{"compound": "CCCH₂O(ads) → CH₂CC(ads) + O(ads) on the Ir(100) surface", "method": "optB88-vdW//rev-vdW-DF2", "remark": "the same calculation in rev-vdW-DF2 missed its lab check", "E_a from the adsorbed reactant [eV]": 0.75}